Simulation summary

AlAu5Mg (P4/mmm), Cu_Au (12-fold site), 1/20 substitution / PET-MAD-S 1.6 (machine-learned potential) / substitution energy: 0.37 eV
Al5Rh4Ir (P4/mmm), (101) surface plane, d_slab = 11.7 Å / hybrid DFT (HSE06) / calculated band gap: 0.00 eV
Al5InSb6 (Pm) / DFT (PBEsol) / calculated widest gap near the Fermi level: 0.990 eV / calculated gap between filled and empty levels: 0.990 eV
Sr3Au2In7 (C2/m) / BEEF-vdW / density of states within about 0.4 eV of the Fermi level: 0.444 states/eV per atom
Al3Ga3InSb7 (P1), V_Ga[0] (site 2 of 3), supercell size: 28 atoms / DFT (r2SCAN) / calculated widest gap near the Fermi level: 0.485 eV / calculated gap between filled and empty levels: 0.000 eV
Ag3CuIn (Pnma), (100) surface, 7.0 Å film / DFT (r2SCAN) / surface energy: 1.08 J/m²
Al3B5N5P3 (Cm), neutral B vacancy (site 1 of 5), 32-atom cell / HSE06+D3(BJ) (remark: doubtful: the cell, or its vacuum, may be too small for this result) / calculated widest gap near the Fermi level: 1.779 eV / net spin moment of the cell: 0.500 μB / largest spin moment on one atom: 0.094 μB
ZnYCsTe3 (Cmcm), Ca_Y, 1/6 substitution / DFT (r2SCAN) / substitution energy: 1.22 eV
NaAsS2 (C2/c), (001) surface plane, d_slab = 8.2 Å / DFT (PBEsol) / electron affinity: 4.13 eV
Al4Ga4NP7 (P1), Hg_Ga (site 3 of 4), 1/8 substitution / DFT (r2SCAN) / lattice constant a: 3.809 Å / lattice constant b: 6.567 Å / lattice constant c: 12.63 Å / mean distance from the doped site to its 4 nearest neighbours: 2.526 Å / change in volume per atom: 1.788 %
PbBa2F6 (Immm), (100) surface plane, d_slab = 4.3 Å / hybrid DFT (HSE06) / electron affinity: 0.71 eV
Pt, thin (10-10)-oriented layer, approx. thickness 10 Å, Rh instead of the outermost Pt / DFT (r2SCAN) / work function: 5.21 eV
CoRhScSi2 (I-4m2), Si_Co[0], 25-atom cell, chemical potentials of the pure elements / PET-OMat-S (machine-learned potential) / formation energy: 1.44 eV
CaNb2Ir2 (I4/mmm), neutral Ca-on-Ir antisite, 25-atom cell / DFT (r2SCAN) / mean outward shift of the defect site's first shell of neighbours: 0.131 Å / largest shift of a host atom: 0.514 Å
RbIO3 (Pmn21), (100) surface plane, d_slab = 12.6 Å / DFT (LDA) (remark: doubtful: it includes the strain energy of another functional's geometry) / surface energy: 0.32 J/m²
Nb2GaC MAX phase (P63/mmc) / DFT (LDA) / density of states within about 0.4 eV of the Fermi level: 0.411 states/eV per atom